Calculated properties

Pb3SnS4 (Amm2) by DFT-PBEsol → E_form -0.53 eV/atom
W3Nb (Ama2) by DFT-r2SCAN → E_form 0.09 eV/atom
ZrMo3S6Te2 (P3m1) by HSE06+D3(BJ) → E_form -0.95 eV/atom
HgBeS2 (#160) by PET-OMAD-S (machine-learned potential) → E_form -0.52 eV/atom